First-principles data

DFT (PBEsol) gives Pb2CdS2Se in No. 12 a highest phonon frequency at q = 0 for the cell used in the calculation of 232.8 cm⁻¹ and a relative energy vs. Imm2 ordering of -1.784 meV/atom. MACE-MPA-0 (machine-learned potential) predicts that TaO2 in I41/a has a highest phonon frequency at q = 0 for the cell used in the calculation of 668.6 cm⁻¹. MACE-MPA-0 (machine-learned potential) gives AgCd2GaO4 in No. 39 a highest phonon frequency at q = 0 for the cell used in the calculation of 584.1 cm⁻¹ and a relative energy vs. I-42m ordering of 31.75 meV/atom. PET-OMat-S (machine-learned potential) gives CrCdO6I in P-31m a highest phonon frequency at q = 0 for the cell used in the calculation of 565.3 cm⁻¹ and a relative energy vs. P312 ordering of 285.6 meV/atom. PET-OMat-S (machine-learned potential) gives Cu3SbSe4 in No. 7 a highest phonon frequency at q = 0 for the cell used in the calculation of 213.9 cm⁻¹ and a relative energy vs. I-42m ordering of 51.62 meV/atom. GFN1-xTB (tight binding) gives B2PN in No. 6 a highest phonon frequency at q = 0 for the cell used in the calculation of 1192 cm⁻¹ and a relative energy vs. Amm2 ordering of 7.621 meV/atom. PET-OMAD-S (machine-learned potential) predicts that AgSn2InTe4 in No. 74 (Imma configuration, 62% heteroatomic pairs) has a highest phonon frequency at q = 0 for the cell used in the calculation of 139.9 cm⁻¹ and a relative energy vs. P2/m ordering of 20.77 meV/atom. MACE-MPA-0 (machine-learned potential) predicts that InFeIr2 in No. 221 has a highest phonon frequency at q = 0 for the cell used in the calculation of 226.1 cm⁻¹ and a relative energy vs. Fm-3m ordering of -32.43 meV/atom. PET-OMat-S (machine-learned potential) gives BaMnOsO6 in P-31c a highest phonon frequency at q = 0 for the cell used in the calculation of 670.3 cm⁻¹ and a relative energy vs. P312 ordering of -0.018 meV/atom. CHGNet 0.3.0 (machine-learned potential) gives SrCoPdO6 in No. 163 a highest phonon frequency at q = 0 for the cell used in the calculation of 571.4 cm⁻¹ and a relative energy vs. P312 ordering of 0.020 meV/atom. PET-MAD-S 1.6 (machine-learned potential) predicts that Ag2CdSnS2Se2 in Ama2 has a highest phonon frequency at q = 0 for the cell used in the calculation of 304.3 cm⁻¹ and a relative energy vs. Fmm2 ordering of 102.6 meV/atom. PET-MAD-S 1.6 (machine-learned potential) gives Sn2GeSe3 in No. 12 (C2/m ordered phase) a highest phonon frequency at q = 0 for the cell used in the calculation of 155.9 cm⁻¹ and a relative energy vs. Immm ordering of -4.232 meV/atom. SevenNet-l3i5 (machine-learned potential) gives BaMoWO6 in P-31c a highest phonon frequency at q = 0 for the cell used in the calculation of 786.3 cm⁻¹ and a relative energy vs. P312 ordering of -1.075 meV/atom. PET-OMat-S (machine-learned potential) predicts that Ni2AuIn in No. 131 has a highest phonon frequency at q = 0 for the cell used in the calculation of 216.7 cm⁻¹ and a relative energy vs. Fm-3m ordering of 43.45 meV/atom. PET-MAD-S 1.6 (machine-learned potential) predicts that CsRbMgI4 in Cmmm has a highest phonon frequency at q = 0 for the cell used in the calculation of 211.9 cm⁻¹ and a relative energy vs. I4mm ordering of 0.079 meV/atom. MACE-MPA-0 (machine-learned potential) gives V3Rh2 in No. 15 a highest phonon frequency at q = 0 for the cell used in the calculation of 216.4 cm⁻¹. PET-MAD-S 1.6 (machine-learned potential) gives Hf2IrPtCu2Al2 in No. 42 a highest phonon frequency at q = 0 for the cell used in the calculation of 325.5 cm⁻¹ and a relative energy vs. P-4m2 ordering of 77.32 meV/atom. MACE-MPA-0+D3(BJ) (machine-learned potential) gives AgAlSeSO8 in C2/m (C2/m order with 100% unlike pairs) a highest phonon frequency at q = 0 for the cell used in the calculation of 1197 cm⁻¹ and a relative energy vs. Cm ordering of -2.535 meV/atom. DFT (PBEsol) predicts that AgZnAlSe3 in No. 9 has a highest phonon frequency at q = 0 for the cell used in the calculation of 371.6 cm⁻¹ and a relative energy vs. the Cm ordering with 71% heteroatomic pairs of -1.740 meV/atom. PET-OMat-S (machine-learned potential) predicts that SrCu2SiS4 in P-421m has a highest phonon frequency at q = 0 for the cell used in the calculation of 329.6 cm⁻¹ and a relative energy vs. I-42m ordering of 294.4 meV/atom.